DFT results

According to r2SCAN, CrCl2 [No. 9] has a largest atomic moment of 3.42 μB, a magnetisation of 0.00 T and a lead of parallel spins over the best other order of -31 meV per magnetic atom. Experiment gives CrCl2 (distorted rutile, Pnnm) an ordered moment of 3.86 μB (for Cr).